TiVRhPt (space group Pmmm, #47) by DFT (LDA) (remark: doubtful: it includes the strain energy of another functional's geometry) → mixing enthalpy with respect to P4/mmm V2RhPt and P4/mmm Ti2RhPt 20.72 meV atom⁻¹